Simulation summary

1. tetragonal Ti2TaNi2Al5 [P4/mbm]: PET-OMat-S (machine-learned potential) enthalpy of formation -0.41 eV per atom
2. trigonal Cs3ClBr2 [P-3m1], (10-10) facet, film thickness 8.7 Å: r2SCAN meta-GGA VBM depth below vacuum 5.11 eV